Computed values

| Compound | Symmetry | Method | 450 nm reflectance [%] | 550 nm reflectance [%] | 633 nm reflectance [%] | 650 nm reflectance [%] |
|---|---|---|---|---|---|---|
| Mn2GaC | R-3m | r2SCAN meta-GGA | 53 | 59 | 58 | 58 |
| Rh3Zn2Ge2 | R-3m | r2SCAN meta-GGA | 43 | 57 | 57 | 57 |
| Hf3NiAu2Zn3 | P-62m | r2SCAN meta-GGA | 56 | 56 | 56 | 56 |
| Hf3Ir7Si4 | C2/m | r2SCAN meta-GGA | 47 | 49 | 49 | 49 |
| Cr2SiB2 | Cmmm | r2SCAN meta-GGA | 54 | 57 | 57 | 56 |
| Zr6RhPd | R-3 | r2SCAN meta-GGA | 59 | 66 | 65 | 65 |
| Mg6AgSn | P-6m2 | r2SCAN meta-GGA | 79 | 81 | 79 | 78 |
| Sc5NiZn4 | P4/mmm | r2SCAN meta-GGA | 44 | 44 | 45 | 46 |
| Ti2MoAl | Fm-3m | r2SCAN meta-GGA | 54 | 54 | 55 | 56 |
| Y6Ag5Bi | Immm | r2SCAN meta-GGA | 40 | 43 | 49 | 50 |
| Tl2Po5 | C2/m | r²SCAN+rVV10 | 54 | 53 | 59 | 59 |
| Ru2ZnSb | Fm-3m | r2SCAN meta-GGA | 48 | 51 | 44 | 43 |
| Mg4ScNb3N8 | R-3m | r2SCAN meta-GGA | 34 | 22 | 15 | 13 |
| YIr2In5 | Immm | r2SCAN meta-GGA | 52 | 51 | 50 | 50 |
| BaAg2In2 | I4/mmm | r2SCAN meta-GGA | 54 | 72 | 76 | 76 |
| CrNiAl2 | P4/mmm | r2SCAN meta-GGA | 46 | 51 | 52 | 52 |
| Zr3RhAl3 | Cmcm | r2SCAN meta-GGA | 45 | 51 | 52 | 53 |
| CaAu6Sn2 | P4/mmm | r2SCAN meta-GGA | 64 | 64 | 59 | 58 |
| La2IrS | R-3m | r²SCAN+rVV10 | 40 | 36 | 35 | 33 |
| Ca6Au5 | Immm | r2SCAN meta-GGA | 34 | 66 | 82 | 82 |
| FeCu5Al2 | P4/mmm | r2SCAN meta-GGA | 50 | 61 | 68 | 70 |
| Sc6Ga5Al | Immm | r2SCAN meta-GGA | 56 | 58 | 60 | 60 |
| Mg4PdAg | F-43m | r2SCAN meta-GGA | 75 | 77 | 78 | 78 |
| La3Ni2Ge4 | C2/m | r2SCAN meta-GGA | 44 | 42 | 40 | 40 |
| delafossite CoPtO2 | - | r²SCAN+U | 45 | 37 | 41 | 43 |
| Ca2Cu7Al | P-4m2 | r2SCAN meta-GGA | 61 | 69 | 79 | 80 |
| RuPd2Pt | P4mm | r2SCAN meta-GGA | 74 | 76 | 78 | 78 |
| La4Ga3 | R-3 | r2SCAN meta-GGA | 61 | 63 | 60 | 60 |
| Ba2Pt6ZnP | R-3m | r2SCAN meta-GGA | 51 | 48 | 48 | 48 |
| TiTaMoCo | F-43m | r2SCAN meta-GGA | 62 | 59 | 57 | 57 |
| Y4RhIr2 | R-3m | r2SCAN meta-GGA | 44 | 52 | 56 | 56 |
| MoIr5Ga4 | P4/mmm | r2SCAN meta-GGA | 49 | 50 | 58 | 58 |